Calculated properties

IrNiTaV (Pmmm, no. 47) by DFT (r2SCAN) → avg. Bader vol. (Ta) 13.3 Å^3, avg. Bader vol. (V) 9.9 Å^3, avg. Bader vol. (Ni) 12.6 Å^3, avg. Bader vol. (Ir) 19.7 Å^3
C10H10Li2O8S2 (P2_1/c, no. 14) by r2SCAN+rVV10 → avg. Bader vol. (Li) 3.0 Å^3, avg. Bader vol. (H) 4.3 Å^3, avg. Bader vol. (C) 11.3 Å^3, avg. Bader vol. (O) 18.2 Å^3, avg. Bader vol. (S) 5.1 Å^3